Calculated properties

[DFT (r2SCAN)] tetragonal ThPt2B2C [I4/mmm, #139]: net magnetic moment μ = 0.00 Bohr magnetons per atom
[hybrid DFT (HSE06)] monoclinic barium strontium bismuth oxide (BaSrBi2O6) [Cm, #8]: calculated energy band gap = 1.12 eV